| Formula | Symmetry | Functional | Enthalpy of formation [eV/atom] |
|---|---|---|---|
| orthorhombic ordered RbCuTe0.5Se0.5 | Amm2, orthorhombic | DFT (LDA) | -0.58 |